At the r²SCAN molecular dynamics level, the recoil ejection of Mo from the surface of initially clean Mo(110) surface with N at a coverage of 4.8 × 10¹⁴ cm⁻² (Mo kicked along the outward surface normal with 10.45 eV, bonded by 10 Mo-Mo and 2 Mo-N bonds, 0.94 Å beneath the topmost atom, 0.84 nm² supercell, T = 0 K, single trajectory) shows a greatest force pulling the Mo back of 3.62 eV/Å, a rise of the Mo at the greatest force of 0.49 Å, an angle of its flight from the normal (as the Mo comes clear) of 36 degrees, a kinetic energy of its lateral motion (as the Mo comes clear) of 0.16 eV, a kinetic energy of the slab (as the Mo comes clear) of 1.57 eV and a largest displacement in the slab (as the Mo comes clear) of 1.37 Å.